{"formula": "Si2N2O", "sg": "Cmc21", "case": "Al on Si's site next to interstitial H, charge 0, atom: O with 1 Si at 1.59 Å and 1 Al at 1.70 Å, 1.7 Å from the defect", "xc": "r2SCAN", "Bader charge of O (ground state) [e]": -1.63, "change in the Bader charge of O (from the perfect crystal) [e]": 0.01}